DFT-PBEsol gives GeSi3C4 (R3m, rhombohedral) (at a pressure of 10 GPa) a volume of 10 Å³/atom.